chalcopyrite CuGaTe2 (space group I-42d) | HSE06+D3 | E$_{f}$: -0.3 eV atom⁻¹; vs measured: formation enthalpy = -168.2 kJ/mol, or -0.4358 eV/atom
Sc$_{6}$O$_{5}$N (space group P4/mmm) | r2SCAN meta-GGA | shear modulus: 124 GPa | Young's modulus of elasticity: 307 GPa